Cu3PSeS3 in Pmn2_1
functional: r2SCAN+rVV10
net magnetization: 0.00 Bohr magnetons per atom

MoTe5O18 in P-3
functional: r2SCAN+rVV10
net magnetization: 0.00 Bohr magnetons per atom

Hf2TaSe6 in P-31m
functional: r2SCAN+rVV10
net magnetization: 0.00 Bohr magnetons per atom

TiPdGe in F-43m
functional: r²SCAN
net magnetization: 0.00 Bohr magnetons per atom

Bi16HgZr15O56 in P1
functional: r²SCAN
net magnetization: 0.02 Bohr magnetons per atom

La3BiO7 in Cmcm
functional: r²SCAN
net magnetization: 0.00 Bohr magnetons per atom

Zn3WO6 in R-3
functional: r2SCAN+rVV10
net magnetization: 0.00 Bohr magnetons per atom

Ag8Ru8O27 in P1
functional: r²SCAN
remark: the magnetic order is undecided
net magnetization: 0.09 Bohr magnetons per atom

ScTi2N2 in R-3m
functional: r²SCAN
net magnetization: 0.00 Bohr magnetons per atom

WGeSi in P4/nmm
functional: r²SCAN
net magnetization: 0.00 Bohr magnetons per atom

Rb16B8O21 in P1
functional: HSE
net magnetization: 0.00 Bohr magnetons per atom

Cu2WO4 in Pbcn
functional: r²SCAN
net magnetization: 0.00 Bohr magnetons per atom

Ba12Zn11PdZr2S28 in Fmm2
functional: HSEsol
net magnetization: 0.00 Bohr magnetons per atom

Ti5AlSn3 in Pnma
functional: r²SCAN
net magnetization: 0.00 Bohr magnetons per atom

Ba2CuRuO6 in P6_3/mmc
functional: r2SCANh
net magnetization: 0.00 Bohr magnetons per atom

Zr5Pb4 in P6_3/mcm
functional: r²SCAN
net magnetization: 0.00 Bohr magnetons per atom